Simulation summary

HSE06 on r2SCAN geometries gives an H atom (neighbours In at 1.91 Å (which has 5 O), In at 2.23 Å (4 O); nearest O at 2.62 and 2.64 Å) at an O vacancy holding one H (charge +1; as H on metal; the missing O was bonded to 3 In and 1 Ga; nearest metals In at 2.1 Å, Ga at 2.2 Å, In at 2.3 Å, In at 2.7 Å and Zn at 3.0 Å) in amorphous In-Ga-Zn oxide (In:Ga:Zn = 4:1:1) (remark: such values missed their lab check, which had only other elements; a learned potential made the glass) an electric quadrupole coupling constant C_Q of the ²H nucleus of 0.023 MHz and an asymmetry parameter η of the electric field gradient tensor of 0.18.
DFT (r2SCAN) predicts that an H atom (of a hydroxyl; nearest O at 0.996 and 1.62 Å; its O has In at 2.09 Å (which has 5 O), In at 2.14 Å (6 O), In at 2.52 Å (7 O)) at interstitial H (charge +1; as a hydroxyl; nearest metals Zn at 2.5 Å, In at 2.6 Å, In at 2.6 Å, In at 2.7 Å and Ga at 2.9 Å) in underdense amorphous InGaZnO4 of density 5.53 g/cm³ (remark: such values missed their lab check, which had only other elements; a learned potential made the glass) has an electric quadrupole coupling constant C_Q of the ²H nucleus of 0.199 MHz and an asymmetry parameter η of the electric field gradient tensor of 0.03.
HSE06 on r2SCAN geometries predicts that an H atom (of a hydroxyl; nearest O at 0.988 and 1.82 Å; its O has Ga at 1.89 Å (which has 3 O), Ga at 1.95 Å (4 O)) at an O vacancy holding two H (charge +2; as one H on metal and a hydroxyl; the missing O was bonded to 1 Ga and 3 Zn; nearest metals Ga at 1.7 Å, Zn at 2.0 Å, Zn at 2.1 Å, Zn at 2.4 Å and Ga at 3.3 Å) in In-Ga-Zn oxide (amorphous, 1:3:6 metal atomic ratio) (remark: such values missed their lab check, which had only other elements; a learned potential made the glass; includes a lasting rearrangement of the glass) has an electric quadrupole coupling constant C_Q of the ²H nucleus of 0.229 MHz and an asymmetry parameter η of the electric field gradient tensor of 0.11.
DFT (r2SCAN) predicts that an H atom (neighbours In at 1.79 Å (which has 4 O); nearest O at 2.71 and 2.72 Å) at an O vacancy holding one H (charge -1; as H on metal; the missing O was bonded to 3 In; nearest metals In at 1.7 Å, In at 1.9 Å, In at 2.4 Å, Ga at 3.4 Å and In at 3.4 Å) in a-In-Ga-O (cation ratio In:Ga = 1:1) (remark: such values missed their lab check, which had only other elements; a learned potential made the glass; metals trap two of the electrons, and in HSE06 such forms are almost never as stable as charge +1) has an electric quadrupole coupling constant C_Q of the ²H nucleus of 0.049 MHz and an asymmetry parameter η of the electric field gradient tensor of 0.17.
LAK on r2SCAN geometries predicts that an H atom (of a hydroxyl; nearest O at 0.966 and 2.44 Å; its O has In at 2.19 Å (which has 6 O), In at 2.21 Å (6 O), In at 2.44 Å (6 O)) at interstitial H (charge +1; as a hydroxyl; nearest metals Zn at 2.3 Å, In at 2.6 Å, In at 2.7 Å, In at 2.7 Å and Zn at 3.0 Å) in amorphous In-Ga-Zn oxide (In:Ga:Zn = 5:1:3) (remark: such values missed their lab check, which had only other elements; a learned potential made the glass) has an electric quadrupole coupling constant C_Q of the ²H nucleus of 0.302 MHz and an asymmetry parameter η of the electric field gradient tensor of 0.04.
LAK on r2SCAN geometries gives an H atom (of a hydroxyl; nearest O at 0.985 and 2.04 Å; its O has In at 2.24 Å (which has 6 O), In at 2.27 Å (6 O)) at interstitial H (charge -1; as a hydroxyl; nearest metals In at 2.6 Å, In at 2.7 Å, In at 3.0 Å, In at 3.1 Å and In at 3.2 Å) in In2O3 with an amorphous structure (remark: such values missed their lab check, which had only other elements; a learned potential made the glass; it may ionize in a larger cell; metals trap two of the electrons, and in HSE06 such forms are almost never as stable as charge +1; includes a lasting rearrangement of the glass) an electric quadrupole coupling constant C_Q of the ²H nucleus of 0.239 MHz and an asymmetry parameter η of the electric field gradient tensor of 0.03.
HSE06 on r2SCAN geometries gives an H atom (neighbours In at 1.77 Å (which has 4 O), Ga at 1.95 Å (4 O); nearest O at 2.37 and 2.55 Å) at an O vacancy holding two H (charge 0; as two H on metals; the missing O was bonded to 3 In; nearest metals In at 2.1 Å, In at 2.1 Å, In at 2.1 Å, Ga at 3.2 Å and Zn at 3.7 Å) in In-Ga-Zn oxide (amorphous, 1:2:1 metal atomic ratio) (remark: such values missed their lab check, which had only other elements; a learned potential made the glass) an electric quadrupole coupling constant C_Q of the ²H nucleus of 0.050 MHz and an asymmetry parameter η of the electric field gradient tensor of 0.50.
HSE06 on r2SCAN geometries predicts that an H atom (neighbours Ga at 1.68 Å (which has 4 O), In at 1.94 Å (5 O); nearest O at 2.56 and 2.64 Å) at an O vacancy holding one H (charge -1; as H on metal; the missing O was bonded to 2 In and 1 Ga; nearest metals Ga at 1.7 Å, In at 2.1 Å, Zn at 2.7 Å, In at 3.4 Å and Zn at 3.5 Å) in In-Ga-Zn oxide (amorphous, 4:2:3 metal atomic ratio) (remark: such values missed their lab check, which had only other elements; a learned potential made the glass; it may ionize in a larger cell; metals trap two of the electrons, and in HSE06 such forms are almost never as stable as charge +1; includes a lasting rearrangement of the glass) has an electric quadrupole coupling constant C_Q of the ²H nucleus of 0.071 MHz and an asymmetry parameter η of the electric field gradient tensor of 0.17.
HSE06 on r2SCAN geometries gives an H atom (neighbours Zn at 1.83 Å (which has 4 O), In at 1.88 Å (5 O); nearest O at 2.54 and 2.62 Å) at interstitial H (charge -1; as H on metal; nearest metals Zn at 1.8 Å, In at 1.9 Å, Zn at 2.4 Å, In at 3.3 Å and Zn at 3.4 Å) in In-Ga-Zn oxide (amorphous, 2:1:2 metal atomic ratio) (remark: such values missed their lab check, which had only other elements; a learned potential made the glass; usually not the lowest form at this charge) an electric quadrupole coupling constant C_Q of the ²H nucleus of 0.050 MHz and an asymmetry parameter η of the electric field gradient tensor of 0.14.
LAK on r2SCAN geometries predicts that an H atom (neighbours Zn at 1.70 Å (which has 3 O), Zn at 1.98 Å (3 O), In at 2.11 Å (4 O); nearest O at 2.80 and 2.84 Å) at an O vacancy holding two H (charge +2; as one H on metal and a hydroxyl; the missing O was bonded to 1 In and 3 Zn; nearest metals Zn at 1.9 Å, Zn at 2.2 Å, In at 2.3 Å, Zn at 2.8 Å and Zn at 3.1 Å) in amorphous In-Zn oxide (In:Zn = 1:5) (remark: such values missed their lab check, which had only other elements; a learned potential made the glass) has an electric quadrupole coupling constant C_Q of the ²H nucleus of 0.046 MHz and an asymmetry parameter η of the electric field gradient tensor of 0.55.
DFT (r2SCAN) gives an H atom (of a hydroxyl; nearest O at 0.978 and 2.07 Å; its O has Ga at 2.12 Å (which has 6 O), In at 2.18 Å (6 O), In at 2.33 Å (6 O)) at interstitial H (charge +1; as a hydroxyl; nearest metals In at 2.6 Å, In at 2.8 Å, Ga at 2.8 Å, In at 2.9 Å and Ga at 3.1 Å) in amorphous In-Ga-Zn oxide (In:Ga:Zn = 2:1:1) (remark: such values missed their lab check, which had only other elements; a learned potential made the glass) an electric quadrupole coupling constant C_Q of the ²H nucleus of 0.262 MHz and an asymmetry parameter η of the electric field gradient tensor of 0.06.
LAK on r2SCAN geometries gives an H atom (neighbours Zn at 1.82 Å (which has 5 O), In at 1.97 Å (5 O), In at 2.11 Å (6 O); nearest O at 2.44 and 2.49 Å) at interstitial H (charge -1; as H on metal; nearest metals Zn at 1.8 Å, In at 2.0 Å, In at 2.1 Å, Zn at 3.2 Å and In at 3.3 Å) in In-Ga-Zn oxide (amorphous, 10:1:1 metal atomic ratio) (remark: such values missed their lab check, which had only other elements; a learned potential made the glass; usually not the lowest form at this charge) an electric quadrupole coupling constant C_Q of the ²H nucleus of 0.042 MHz and an asymmetry parameter η of the electric field gradient tensor of 0.74.
LAK on r2SCAN geometries predicts that an H atom (neighbours Zn at 1.67 Å (which has 3 O), In at 1.87 Å (5 O); nearest O at 2.31 and 2.60 Å) at an O vacancy holding one H (charge -1; as H on metal; the missing O was bonded to 2 In and 2 Zn; nearest metals In at 1.3 Å, In at 1.7 Å, In at 2.8 Å, Zn at 3.8 Å and Ga at 3.8 Å) in In-Ga-Zn oxide (amorphous, 3:1:2 metal atomic ratio) (remark: such values missed their lab check, which had only other elements; a learned potential made the glass; metals trap two of the electrons, and in HSE06 such forms are almost never as stable as charge +1) has an electric quadrupole coupling constant C_Q of the ²H nucleus of 0.077 MHz and an asymmetry parameter η of the electric field gradient tensor of 0.16.
DFT (r2SCAN) gives an H atom (neighbours Ga at 1.66 Å (which has 4 O), Zn at 1.81 Å (4 O); nearest O at 2.34 and 2.38 Å) at interstitial H (charge -1; as H on metal; nearest metals Ga at 1.7 Å, Zn at 1.8 Å, Zn at 2.7 Å, Ga at 3.0 Å and Ga at 3.1 Å) in In-Ga-Zn oxide (amorphous, 2:2:1 metal atomic ratio) (remark: such values missed their lab check, which had only other elements; a learned potential made the glass; usually not the lowest form at this charge) an electric quadrupole coupling constant C_Q of the ²H nucleus of 0.046 MHz and an asymmetry parameter η of the electric field gradient tensor of 0.59.
HSE06 on r2SCAN geometries predicts that an H atom (of a hydroxyl; nearest O at 0.994 and 1.82 Å; its O has In at 2.25 Å (which has 5 O), In at 2.27 Å (6 O), In at 2.34 Å (6 O)) at interstitial H (charge -1; as a hydroxyl; nearest metals Zn at 2.6 Å, In at 2.7 Å, In at 2.8 Å, Zn at 2.9 Å and Zn at 2.9 Å) in a-In-Zn-O (cation ratio In:Zn = 1:3) (remark: such values missed their lab check, which had only other elements; a learned potential made the glass; it may ionize in a larger cell; metals trap two of the electrons, and in HSE06 such forms are almost never as stable as charge +1) has an electric quadrupole coupling constant C_Q of the ²H nucleus of 0.212 MHz and an asymmetry parameter η of the electric field gradient tensor of 0.03.
DFT (r2SCAN) gives an H atom (of a hydroxyl; nearest O at 0.970 and 2.25 Å; its O has Ga at 1.86 Å (which has 5 O), Ga at 1.95 Å (5 O)) at interstitial H (charge +1; as a hydroxyl; nearest metals Ga at 2.3 Å, Ga at 2.3 Å, Ga at 2.8 Å, Ga at 2.8 Å and Ga at 3.2 Å) in Ga2O3 with an amorphous structure (remark: such values missed their lab check, which had only other elements; a learned potential made the glass) an electric quadrupole coupling constant C_Q of the ²H nucleus of 0.284 MHz and an asymmetry parameter η of the electric field gradient tensor of 0.08.